According to r2SCAN, Cu2Al2Te3Se in No. 5 has a bulk modulus of 59 GPa.
At the r2SCAN level, KBaLaWO6 in No. 216 shows a bulk modulus of 129 GPa.
At the r²SCAN+rVV10 level, ordered Mg0.2Hg0.8S in No. 82 shows a bulk modulus of 61 GPa.
At the r2SCAN level, VCo in No. 221 shows a bulk modulus of 210 GPa.
According to r2SCAN, TbFeAl in Amm2 has a bulk modulus of 81 GPa.
According to r²SCAN+U, Mg14ZnVO16 in No. 123 has a bulk modulus of 170 GPa.
According to r2SCAN, Y2RhGe in No. 38 has a bulk modulus of 91 GPa.
According to r2SCAN, Sm3GaO6 in No. 36 has a bulk modulus of 145 GPa.
According to r2SCAN, ZrFe6Ge6 in No. 191 has a bulk modulus of 144 GPa.
According to r2SCAN, CaSc9ZrO15(BO3) in P63/m has a bulk modulus of 168 GPa.
At the r²SCAN+U level, LiMnP2O7 in No. 4 shows a bulk modulus of 62 GPa.
According to r2SCAN, CuBeGaSe3 in No. 9 has a bulk modulus of 72 GPa.
At the r2SCAN level, Pd3S4 in No. 227 shows a bulk modulus of 114 GPa.
At the r2SCAN level, Zr4ZnGa3 in No. 44 shows a bulk modulus of 120 GPa.
According to r2SCAN, AuCu3-type YPd3 has a bulk modulus of 138 GPa.
According to r2SCAN, Sc2NS in No. 166 has a bulk modulus of 147 GPa.